When the reaction Y* + 3 F* + Hhfac(g) → Y vacancy + YF2(hfac)(g) + HF(g) at a top Y atom (originally bonded to 8 F) on (010) YF3 surface (1.66 nm² slab cell) is calculated with RPBE//r²SCAN+rVV10 (remark: r2SCAN+rVV10 missed its lab check on which materials etch), the overall reaction energy per atom removed is 2.92 eV.